Computed values

According to LAK, chlorine on the selenium site (next to 3 Hf) in HfTiSe4 (No. 164) (Cl doping level: 25%) has a density of states within about 0.4 eV of the Fermi energy of 0.427 states/eV per atom.